Simulation summary

amorphous InGaZnO4, O atom (bonded to 1 In and 2 Ga; 3.06 Å from the defect) at interstitial H (charge -1; as H on metal; nearest metals Ga at 1.9 Å, In at 1.9 Å, Ga at 3.2 Å, Ga at 3.2 Å and Ga at 3.4 Å) | DFT (r2SCAN) (remark: not checked against measurements; a learned potential made the glass; usually not the lowest form at this charge; includes a lasting rearrangement of the glass; without the cell's charged background, about 0.2 eV higher per unit of positive charge; with the core hole its sign may differ) | initial-state oxygen 1s core-electron binding energy minus its mean value in the film without defects: 0.45 eV | initial-state O 1s core-level shift (CLS) from the same atom's binding energy in the pristine structure: -0.10 eV